First-principles data

Task: estimate the HSE06 on r²SCAN+rVV10 geometries result for single-layer GaS stacked on polar single-layer CuBiP<sub>2</sub>S<sub>6</sub> (√3×√3 on 1×1 cells, rotated by 30°, the polar layer strained to fit, the polar layer's dipole away from GaS, which lies on its side without the Cu) (remark: not checked against measurements).
Answer: energy of the highest GaS valence state with respect to the vacuum underneath the polar layer -6.417 eV, conduction band offset of GaS relative to the polar layer 0.208 eV and lowest conduction-band energy of GaS referred to the vacuum on the polar-layer side of the heterostructure -3.324 eV